DFT results

| crystal | symmetry | case | theory | result |
|---|---|---|---|---|
| MgZnO2(11-20) | #156 | slab thickness = 6.5 Å | r²SCAN | CBM depth below vacuum 3.29 eV |
| Ag2MgC2O6 | #2 | - | GGA-PBE | average electron effective mass 0.62 m0 |